Computed values

| compound | space group | method | remark | highest-frequency Γ mode without LO–TO splitting [cm^-1] |
|---|---|---|---|---|
| GaRhSb | F-43m, #216 | PBEsol | without LO-TO splitting | 177 |
| YScIrNi | F-43m | PBEsol | without LO-TO splitting | 233 |
| In3Se4 | C2/m, #12 | PBEsol | without LO-TO splitting | 190 |
| Ag2CaF8Ge | Cmmm, #65 | PBEsol | without LO-TO splitting | 566 |